Computed values

bare Mo(110) surface, surface Mo atom (bonded to H and 10 Mo; level with the adsorbate-free surface's top heavy atom; one of 4 alike) beside the adsorbed product of the step SiH3* → SiH2* + H* (earlier: SiH4 dissociates at its bond to H), coverage 0.89 per nm²; r²SCAN+rVV10 (remark: the product may have lower forms); Mo–H bond length: 2.03 angstrom; min. Mo-Mo bond distance: 2.66 angstrom; length of the longest molybdenum–molybdenum bond: 3.14 angstrom